Simulation summary

CrSc₆Te₂ (space group P6̄2m, hexagonal) | DFT (r2SCAN) | mean Bader basin volume (Sc) 15.0 Å³ | mean Bader basin volume (Cr) 37.9 Å³ | mean Bader basin volume (Te) 38.1 Å³
Pt₅Ti₄Mg (space group P4/mmm, tetragonal) | DFT (r2SCAN) | elastic constant (C11) 359 GPa | elastic constant (C12) 69.1 GPa | elastic constant (C13) 138 GPa | elastic constant (C33) 300 GPa | elastic constant (C44) 107 GPa | elastic constant (C66) 52.6 GPa
PtRhBa (space group Imma, orthorhombic) | DFT (r2SCAN) (remark: metallic, and in good metals electrons carry most of the heat) | bulk over shear modulus 2.36 | longitudinal sound speed 3.89 km/s | transverse sound speed 2.03 km/s | mean sound speed 2.27 km/s | Debye temperature 246 K | minimum lattice thermal conductivity 0.59 W/(m K)
FeMgGe (space group P4/nmm, tetragonal) | DFT (r2SCAN) | interband ε2 (0.5 eV) 27 | interband ε2 (0.75 eV) 20 | interband ε2 (1 eV) 20 | interband ε2 (1.25 eV) 24 | interband ε2 (1.5 eV) 20 | interband ε2 (2 eV) 11
BiMnB₂O₆ (space group P1̄, triclinic) | r²SCAN+U | elastic constant (C24) 6.5 GPa | elastic constant (C25) -17.5 GPa | elastic constant (C26) 5.2 GPa | elastic constant (C34) -9.7 GPa | elastic constant (C35) -5.9 GPa | elastic constant (C36) 2.0 GPa
C₁₈H₂₂MgO₁₄ (space group P1̄, triclinic) | r²SCAN+rVV10 | mean Bader charge (Mg) 1.77 e | mean Bader charge (H) 0.34 e | mean Bader charge (C) 0.48 e | mean Bader charge (O) -1.27 e
C₁₂H₆N₂O₂S₂ (space group P2₁/c, monoclinic) | r²SCAN+rVV10 | elastic constant (C11) 23.3 GPa | elastic constant (C12) 9.1 GPa | elastic constant (C13) 18.7 GPa | elastic constant (C22) 20.7 GPa | elastic constant (C23) 13.4 GPa | elastic constant (C33) 47.7 GPa
Tc₂ScU (space group P4/mmm, tetragonal) | DFT (r2SCAN) | plasma frequency 4.78 eV | rms Fermi velocity 4.36 ×10⁵ m/s | resistivity times mean free path 10.5 ×10⁻¹⁶ Ω m² | lowest plasma frequency 4.72 eV | highest plasma frequency 4.89 eV | resistivity times mean free path along best axis 9.97 ×10⁻¹⁶ Ω m²
C4H10CoKN2O7 (space group P2/c) | r²SCAN+U+rVV10 | energy above hull 80 meV/atom | density 2.06 g/cm³
RbSi₃As₃ (space group Pbam, orthorhombic) | r²SCAN+rVV10 | hole mass (along c) 1.8 m_e | hole mass (along a) 4.1 m_e | hole mass (along b) 6.6 m_e
SnGa₄O₈ (space group C2/m, monoclinic) | r²SCAN shifted to the HSE06 gap | onset of direct absorption at 1 per μm 4.53 eV | computed onset above band gap 0.49 eV | onset of direct absorption at 10 per μm 5.30 eV | direct absorption at 589 nm 0.00 per μm | efficiency of an ideal solar cell 0.5 μm thick by direct absorption 0.0 %
EuK₂Si₄O₁₀ (space group P1̄, triclinic) | DFT (r2SCAN) | net magnetic moment 0.00 μB per atom